Computed values

| compound | system | functional | electron work function [eV] |
|---|---|---|---|
| tantalum disulfide | two-dimensional crystal, two layers, parallel, S over a hollow | PBE+D3(BJ) | 5.92 |